| Formula | Symmetry | Case | Method | Remark | Result |
|---|---|---|---|---|---|
| beta-silicon nitride | P6_3/m | Ti-for-Si substitution paired with a Si-on-N antisite defect, lowest-energy configuration for each charge state | HSE06 hybrid DFT | the supercell may bias an open shell's anisotropy; not checked against measurements | (+1/0) charge transition level above the VBM at -1.5% hydrostatic volume change 2.230 eV; (+1/0) charge transition level above the VBM at +1.5% hydrostatic volume change 2.856 eV; defect level E(+1/0) − E_v, (001) biaxial strain of +2% 3.115 eV; (+1/0) charge transition level above the VBM at -1% strain under uniaxial stress along [100], most favorable defect orientation 2.552 eV; (+1/0) charge transition level above the VBM at +1% strain under uniaxial stress along [100], most favorable defect orientation 2.740 eV |
| rutile tin dioxide | P4_2/mnm | In-for-Sn substitution paired with a F-for-O substitution, lowest-energy configuration for each charge state | HSE06 hybrid DFT | the supercell may bias an open shell's anisotropy; not checked against measurements | (+1/0) charge transition level above the VBM at -1.5% hydrostatic volume change 0.230 eV; (+1/0) charge transition level above the VBM at +1.5% hydrostatic volume change 0.271 eV; defect level E(+1/0) − E_v, (001) biaxial strain of -2% 0.235 eV; defect level E(+1/0) − E_v, (001) biaxial strain of +2% 0.279 eV; ε(+1/0) − E_VBM under [100] uniaxial stress at -1% strain 0.250 eV; ε(+1/0) − E_VBM under [100] uniaxial stress at +1% strain 0.256 eV |
| alpha-Al2O3 | R-3c | La on Al's site next to a vacancy of O, in its lowest form at each charge | HSE06 hybrid DFT | the supercell may bias an open shell's anisotropy; not checked against measurements | (+2/+1) charge transition level above the VBM at -1.5% hydrostatic volume change 4.193 eV; (+2/+1) charge transition level above the VBM at +1.5% hydrostatic volume change 4.271 eV; defect level E(+2/+1) − E_v, (001) biaxial strain of -2% 4.567 eV; defect level E(+2/+1) − E_v, (001) biaxial strain of +2% 3.796 eV; (+2/+1) charge transition level above the VBM at -1% strain under uniaxial stress along [100], most favorable defect orientation 4.269 eV; (+2/+1) charge transition level above the VBM at +1% strain under uniaxial stress along [100], most favorable defect orientation 4.144 eV |
| 4H-SiC | P63mc | Mg on Si's site next to P on Si's site, in its lowest form at each charge | HSE06 hybrid DFT | not checked against measurements | (0/-1) charge transition level above the VBM at -1.5% hydrostatic volume change 0.839 eV; (0/-1) charge transition level above the VBM at +1.5% hydrostatic volume change 0.834 eV; defect level E(0/-1) − E_v, (001) biaxial strain of -2% 0.826 eV; defect level E(0/-1) − E_v, (001) biaxial strain of +2% 0.702 eV; (0/-1) charge transition level above the VBM at -1% strain under uniaxial stress along [100], most favorable defect orientation 0.811 eV; (0/-1) charge transition level above the VBM at +1% strain under uniaxial stress along [100], most favorable defect orientation 0.820 eV |
| alpha-quartz silica | P3_221 | C-for-O substitution paired with an As-for-Si substitution, lowest-energy configuration for each charge state | HSE06 hybrid DFT | the supercell may bias an open shell's anisotropy; not checked against measurements | (0/-1) charge transition level above the VBM at -1.5% hydrostatic volume change 5.220 eV; (0/-1) charge transition level above the VBM at +1.5% hydrostatic volume change 5.170 eV; defect level E(0/-1) − E_v, (001) biaxial strain of -2% 5.282 eV; defect level E(0/-1) − E_v, (001) biaxial strain of +2% 5.089 eV; (0/-1) charge transition level above the VBM at -1% strain under uniaxial stress along [100], most favorable defect orientation 5.212 eV; (0/-1) charge transition level above the VBM at +1% strain under uniaxial stress along [100], most favorable defect orientation 5.159 eV |
| monoclinic hafnium oxide | P2_1/c | Y-for-Hf substitution paired with a F-for-O substitution, lowest-energy configuration for each charge state | HSE06 hybrid DFT | the supercell may bias an open shell's anisotropy; not checked against measurements | (0/-1) charge transition level above the VBM at -1.5% hydrostatic volume change 5.698 eV; (0/-1) charge transition level above the VBM at +1.5% hydrostatic volume change 5.609 eV; defect level E(0/-1) − E_v, (001) biaxial strain of -2% 5.750 eV; defect level E(0/-1) − E_v, (001) biaxial strain of +2% 5.556 eV; ε(0/-1) − E_VBM under [100] uniaxial stress at -1% strain 5.705 eV; ε(0/-1) − E_VBM under [100] uniaxial stress at +1% strain 5.584 eV |
| gallium nitride (GaN) | - | Mn-for-Ga substitution paired with a B-for-Ga substitution, lowest-energy configuration for each charge state | HSE06 hybrid DFT | not checked against measurements | (+1/0) charge transition level above the VBM at -1.5% hydrostatic volume change 0.915 eV; (+1/0) charge transition level above the VBM at +1.5% hydrostatic volume change 0.858 eV; defect level E(+1/0) − E_v, (001) biaxial strain of -2% 0.801 eV; defect level E(+1/0) − E_v, (001) biaxial strain of +2% 0.753 eV; (+1/0) charge transition level above the VBM at -1% strain under uniaxial stress along [100], most favorable defect orientation 0.844 eV; (+1/0) charge transition level above the VBM at +1% strain under uniaxial stress along [100], most favorable defect orientation 0.860 eV |
| gallium arsenide (GaAs) | - | Ga-on-As antisite defect, lowest-energy configuration for each charge state | HSE06 hybrid DFT | - | (-1/-2) charge transition level above the VBM at -1.5% hydrostatic volume change 0.745 eV; (-1/-2) charge transition level above the VBM at +1.5% hydrostatic volume change 0.726 eV; ε(-1/-2) − E_VBM at -2% (001) biaxial strain, lowest-energy orientation 0.736 eV; ε(-1/-2) − E_VBM at +2% (001) biaxial strain, lowest-energy orientation 0.637 eV; (-1/-2) charge transition level above the VBM at -1% strain under uniaxial stress along [110], most favorable defect orientation 0.722 eV; (-1/-2) charge transition level above the VBM at +1% strain under uniaxial stress along [110], most favorable defect orientation 0.717 eV |
| hafnon (hafnium silicate) | - | Y-for-Hf substitution paired with a P-for-Si substitution, lowest-energy configuration for each charge state | HSE06 hybrid DFT | its two charges lie on unlike sites or axes; not checked against measurements | (0/-2) charge transition level above the VBM at -1.5% hydrostatic volume change 6.077 eV; (0/-2) charge transition level above the VBM at +1.5% hydrostatic volume change 5.914 eV; defect level E(0/-2) − E_v, (001) biaxial strain of -2% 6.012 eV; defect level E(0/-2) − E_v, (001) biaxial strain of +2% 5.971 eV; (0/-2) charge transition level above the VBM at -1% strain under uniaxial stress along [100], most favorable defect orientation 5.998 eV; (0/-2) charge transition level above the VBM at +1% strain under uniaxial stress along [100], most favorable defect orientation 5.994 eV |
| diamond cubic Si | Fd-3m | Ga on Si's site next to Sn on Si's site, in its lowest form at each charge | HSE06 hybrid DFT | a charge isn't stable at this strain | (+1/0) charge transition level above the VBM at -1.5% hydrostatic volume change -0.099 eV; (+1/0) charge transition level above the VBM at +1.5% hydrostatic volume change -0.091 eV; ε(+1/0) − E_VBM at -2% (001) biaxial strain, lowest-energy orientation -0.121 eV; ε(+1/0) − E_VBM at +2% (001) biaxial strain, lowest-energy orientation -0.201 eV; (+1/0) charge transition level above the VBM at -1% strain under uniaxial stress along [110], most favorable defect orientation -0.125 eV; (+1/0) charge transition level above the VBM at +1% strain under uniaxial stress along [110], most favorable defect orientation -0.109 eV |
| zinc-blende InP | F-43m | Nb on In's site, in its lowest form at each charge | HSE06 hybrid DFT | - | (+1/0) charge transition level above the VBM at -1.5% hydrostatic volume change 0.616 eV; (+1/0) charge transition level above the VBM at +1.5% hydrostatic volume change 0.627 eV; ε(+1/0) − E_VBM at -2% (001) biaxial strain, lowest-energy orientation 0.575 eV; ε(+1/0) − E_VBM at +2% (001) biaxial strain, lowest-energy orientation 0.522 eV; (+1/0) charge transition level above the VBM at -1% strain under uniaxial stress along [110], most favorable defect orientation 0.577 eV; (+1/0) charge transition level above the VBM at +1% strain under uniaxial stress along [110], most favorable defect orientation 0.595 eV |
| cadmium telluride (CdTe) | - | Sn-for-Cd substitution, lowest-energy configuration for each charge state | HSE06 hybrid DFT | not checked against measurements | (+1/0) charge transition level above the VBM at -1.5% hydrostatic volume change 0.905 eV; (+1/0) charge transition level above the VBM at +1.5% hydrostatic volume change 0.877 eV; defect level E(+1/0) − E_v, (001) biaxial strain of -2% 0.844 eV; defect level E(+1/0) − E_v, (001) biaxial strain of +2% 0.782 eV; ε(+1/0) − E_VBM under [110] uniaxial stress at -1% strain 0.852 eV; ε(+1/0) − E_VBM under [110] uniaxial stress at +1% strain 0.861 eV |